Calculated properties

Crystal; Symmetry; Theory; Remark; Enthalpy of formation [eV per atom]
iridium platinum oxide IrPtO4; P-421m; SevenNet-0 (machine-learned potential); -; -0.64
BaSrTi2O6 (BST 50/50); Fm-3m; DFT (PBE); doubtful: it includes the strain energy of another functional's geometry; -3.09